Simulation summary

When the Sb–C complex (Sb_Si–C_i) in silicon-I (net charge 0, electron spin 1/2, roughly Cs local symmetry) is calculated with PBEsol on HSE06 geometries, the net spin on all the C atoms is 0.01 electrons, the net spin on all the Sb atoms is 0.04 electrons and the net spin on all the Si atoms is 0.96 electrons. We ran HSE06 on an O vacancy near the interface of SiO2 on Si-strained Si0.5Ge0.5(001) (depth 0.1 Å in Si0.5Ge0.5 from interface 2, 2 Si nearest neighbours) (remark: one site in one model; shallow levels aren't counted) and found that its stable charge across the gap of Si0.5Ge0.5 is 0.00 e. We ran r²SCAN on an O atom (neighbours Zn at 1.95 Å (which has 3 O), Zn at 2.15 Å (4 O), In at 2.18 Å (6 O), Zn at 2.20 Å (4 O); 2.6 Å from the defect) at an O vacancy holding one H (charge 0; as H on metal; the missing O was bonded to 2 In and 2 Zn; nearest metals Zn at 1.9 Å, Zn at 2.1 Å, In at 2.1 Å, In at 2.3 Å and In at 3.7 Å) in non-crystalline In–Ga–Zn oxide with [In]:[Ga]:[Zn] = 5:1:6 (remark: not checked against measurements; a learned potential made the glass; this form is never the stable one in HSE06) and found that its isotropic ¹⁷O hyperfine coupling is -27.5 MHz, its principal ¹⁷O hyperfine value (smallest in size) is -13.5 MHz, its principal ¹⁷O hyperfine value (middle in size) is -13.7 MHz and its principal ¹⁷O hyperfine value (largest in size) is -55.3 MHz. We ran r2SCAN+rVV10 on HfO2 with the antipolar Pbca structure (-3% biaxial strain relative to the polar phase's (101) plane, lowest-energy orientation for this phase) (remark: not checked against measurements) and found that its energy relative to the polar Pca21 film is -34.8 meV per formula unit. When 4H-SiC (P63mc) with Ge on 0.781% of the C sites (3.8×10²⁰ cm⁻³) (periodic array of neutral dopants, site beside 4 Si (quasi-cubic), at the undoped r2SCAN lattice, site symmetry 3m, no spin-orbit coupling) is calculated with r²SCAN (remark: not checked against measurements; another form is close in energy, and other methods may prefer it), the band velocity relative to the undoped band's (corrected for the array's band folding, conduction band, at the level that one electron per dopant would reach) is 0.97, the spectral weight kept by the unfolded band (conduction band, at the level that one electron per dopant would reach) is 94 %, the share of the band on Ge (conduction band, at the level that one electron per dopant would reach) is 0.6 % and the share of the band on the replaced atom before doping (conduction band, at the level that one electron per dopant would reach) is 0.4 %. When the electron-impact fragmentation of WCl6 gas into the cation WCl5⁺ and the atomic anion Cl⁻ is calculated with B2GP-PLYP-D3(BJ)//ωB97X-D3(BJ) (remark: not checked against measurements), the thermochemical threshold energy at 0 K is 7.21 eV. We ran harmonic transition-state theory on RPBE//rev-vdW-DF2 on the reaction Al(N(CH3)2)2(iPr-amd)* → Al(N(CH3)2)2* + iPr-amd* on Al-terminated θ-CuAl2(001) (iPr-amd: N,N'-diisopropylacetamidinate) (remark: the surface itself rearranges; a much lower path may exist; DFT didn't follow the whole path) and found that its log10 of the forward rate constant in s⁻¹ (200 °C) is -10.3, its log10 of the forward rate constant in s⁻¹ (300 °C) is -6.2, its log10 of the forward rate constant in s⁻¹ (400 °C) is -3.3, its log10 of the backward rate constant in s⁻¹ (300 °C, per site at unit coverages) is -10.1 and its log10 of the reaction probability per collision from the gas (300 °C) is -28.6. When gaseous GaMe2(nBu) (name: butyldimethylgallium) is calculated with ωB97M-V//ωB97X-D3(BJ) (remark: the ion is at best metastable), the root-mean-square radius of the extra electron's orbital in the relaxed anion is 2.4 Å. We ran r²SCAN on amorphous indium gallium zinc oxide (In:Ga:Zn = 3:1:1 in atomic ratio) with interstitial hydrogen (168-atom supercell, sample 1, EF at the CBM, referenced to ½H2) (remark: a learned potential made the glass; the activation energy is too high, to judge by measurements) and found that its lowest formation energy plus long-range migration barrier (charge +1) is -0.12 eV. We ran r2SCAN+rVV10 on wurtzite AlN with Gd on 16.7% of the cation sites ((0001) film at +2% biaxial strain, one quasi-random Al40Gd8N48 cell) and found that its mean Bader charge of Al is 2.48 e, its mean Bader charge of Gd is 1.89 e and its mean Bader charge of N is -2.38 e. We ran rev-vdW-DF2 on an adlayer of atomic P on Rh(111) (1.01 nm² cell) (remark: the surface itself rearranges; lies above a mixture of thinner and denser layers in rev-vdW-DF2) and found that its mean formation energy per adsorbate (17.9 per nm², against PH3(g) and H2(g)) is -0.87 eV. When gaseous GeCl3 (name: trichlorogermyl radical) is calculated with ωB97X-D3(BJ), the Ge-Cl distance (center to ligand) is 2.140 Å and the Cl-Ge-Cl angle is 108 degrees. When the reaction Si2H6* → SiH3SiH2* + H* on Mo(110) precovered with 10.7 F per nm² (1.12 nm² cell) is calculated with harmonic transition-state theory on rev-vdW-DF2 (remark: this method missed its lab check on clean surfaces' barriers; the layer rearranges into a higher form than its reference, and a lower one may exist; the layer has a lower arrangement that the search missed), the log10 of the backward rate constant in s⁻¹ (300 °C, per site at unit coverages) is -6.2. We ran HSE06 on r2SCAN+rVV10 geometries on co-substituted layered hexagonal Al0.75Sc0.25N (no buckling allowed) with Zn at a cation fraction of 4.17% and O at an anion fraction of 4.17% (stress-free, Al34Sc12Zn2N46O2 SQS supercell, one configuration) (remark: not checked against measurements) and found that its energy relative to the wurtzite phase is 128.9 meV per formula unit. We ran r2SCAN with semicore states on an O atom (bonded to 3 In at 2.08 to 2.19 Å) in a-In2O3 (defect-free quenched configuration #3) (remark: such values missed their lab check; a learned potential made the glass) and found that its quadrupole coupling C_Q of ¹⁷O is 4.23 MHz. When an O atom (bonded to 1 In and 2 Ga at 1.87 to 2.09 Å) in non-crystalline InGaZnO4 formed by cooling at 270 kelvin per picosecond (defect-free quenched configuration #4) is calculated with LAK on r2SCAN geometries (remark: such values missed their lab check; a learned potential made the glass), the quadrupole coupling C_Q of ¹⁷O is 4.65 MHz. When an O atom (neighbours Zn at 1.89 Å (which has 3 O), Zn at 1.95 Å (4 O), Zn at 1.99 Å (4 O), Zn at 2.19 Å (4 O); 2.89 Å from the defect) at an O vacancy holding one H (charge 0; as H on metal; the missing O was bonded to 4 Zn; nearest metals Zn at 1.5 Å, Zn at 2.3 Å, Zn at 2.9 Å, Zn at 3.1 Å and Zn at 3.2 Å) in non-crystalline In–Ga–Zn oxide with [In]:[Ga]:[Zn] = 1:1:4 is calculated with HSE06 on r2SCAN geometries (remark: not checked against measurements; a learned potential made the glass; it may ionize in a larger cell; this form is never the stable one in HSE06), the isotropic ¹⁷O hyperfine coupling is -49.1 MHz, the principal ¹⁷O hyperfine value (smallest in size) is -41.0 MHz, the principal ¹⁷O hyperfine value (middle in size) is -41.7 MHz and the principal ¹⁷O hyperfine value (largest in size) is -64.6 MHz. When [Pt(C3H4N2)(OH)(H2O)2]⁺(aq) (square planar, singlet, ligand bound by 1 ring N, protonated at ring N; ligand, in any protonation state: pyrazole) is calculated with ωB97M-V/SMD//B3LYP-D4 with no outer waters, the intrinsic atomic orbital charge on Pt is 0.86 e, the intrinsic atomic orbital charge on the pyrazole ligand is 0.29 e, the mean intrinsic atomic orbital charge per water ligand is 0.20 e, the intrinsic atomic orbital charge on the hydroxide ligand is -0.55 e and the intrinsic atomic orbital charge on the most positive H is 0.451 e. When a H interstitial defect in cubic aluminum arsenide is calculated with HSE06, the transition level above valence band (+1/-1) is 1.03 eV and the transition level below conduction band (+1/-1) is 1.06 eV. We ran transition-state theory on optB88-vdW//r2SCAN+rVV10 on MoOF4 adsorbed on a full inhibitor layer of aniline (bound by aniline → C6H6N* + ½ H2; 2.0 per nm²), less one molecule per cell, on bare W(110) (1.48 nm² cell) (remark: not checked against measurements; with estimated vibrations) and found that its Arrhenius activation energy of molecular desorption (400 °C) is 4.16 eV, its log10 of the rate constant of molecular desorption in s⁻¹ (250 °C) is -21.6, its log10 of the rate constant of molecular desorption in s⁻¹ (400 °C) is -12.6 and its log10 of the rate constant of molecular desorption in s⁻¹ (550 °C) is -7.0. We ran r²SCAN on interstitial N at the Σ3 (111)[1-10] symmetric tilt grain boundary in CsCl-type NiAl (3.52 solute atoms per nm²) and found that its shortest N-Ni distance is 1.90 Å, its shortest N-Al distance is 2.01 Å, its Bader charge of the N solute is -2.21 e and its expansion normal to the boundary, relative to the clean one is 0.06 Å. We ran rev-vdW-DF2 on N(CH3)2 transfer from Al(N(CH3)2)3F* to the Al/Ir-terminated IrAl(110) surface to give Al(N(CH3)2)2F* and N(CH3)2* and found that its Al-N distance in the transition state (breaking bond) is 2.56 Å, its magnitude of the transition state's imaginary frequency (rigid slab) is 109 cm-1, its net Bader charge on the adsorbate in the transition state is -0.97 e and its zero-point correction to the forward barrier is -0.08 eV. We ran harmonic transition-state theory on optB88-vdW//rev-vdW-DF2 on the surface reaction NH3* + F* ⟶ NH2* + HF* on the Ir(111) slab (remark: the same calculation in rev-vdW-DF2 missed its lab check on barriers; a lower minimum lies just before the saddle) and found that its log10 of the forward rate constant in s⁻¹ (200 °C, per site at unit coverages) is 5.0, its log10 of the forward rate constant in s⁻¹ (300 °C, per site at unit coverages) is 6.4 and its log10 of the forward rate constant in s⁻¹ (400 °C, per site at unit coverages) is 7.5. When the reaction Ru(tmm)(CO)3 → Ru(tmm)(CO)2* + CO* (Ru(tmm)(CO)3 = tricarbonyl(trimethylenemethane)ruthenium) at a full inhibitor layer of 1-hexyne (bound by BuCCH → C6H9* + ½ H2; 5.6 per nm²), less one molecule per cell, on bare TiN(100) surface (at a gas pressure of 10 Pa, in a 1.78 nm² simulation cell) is calculated with transition-state theory on rev-vdW-DF2//r2SCAN+rVV10 (remark: not checked against measurements; a higher saddle may lie on the way; no saddle was found; the product can fall back, so it assumes a further step that takes 1 s; the products lie above the transition state; with estimated vibrations), the log10 of the net rate per site in s⁻¹, ignoring competing reactions (150 °C) is -16.4, the log10 of the net rate per site in s⁻¹, ignoring competing reactions (250 °C) is -15.9 and the log10 of the net rate per site in s⁻¹, ignoring competing reactions (350 °C) is -15.5.